- (110) intermetallic Sc₃AgIn₂ surface (space group No. 123), 9.5 Å thick layer: DFT (r2SCAN) ⟨d_NN⟩ 2.950 Å, extent of the slab's atomic coordinates along the surface normal 7.409 Å, shortest nearest-neighbor distance 2.778 Å
- (010) In₅N₂AsSb₂ surface (space group No. 8), 4.0 Å thick layer: DFT (r2SCAN) ⟨d_NN⟩ 2.270 Å, extent of the slab's atomic coordinates along the surface normal 3.888 Å, shortest nearest-neighbor distance 2.061 Å